DFT-PBEsol predicts that Sc5Co [C2/m, No. 12] (under biaxial strain of -1% in the (001) plane) has a density of states within about 0.2 eV of the Fermi energy of 1.320 states/eV per atom, an energy relative to the unstrained structure of 1.949 meV atom⁻¹ and a mean in-plane stress σ∥ (positive = tensile) of -1.379 GPa.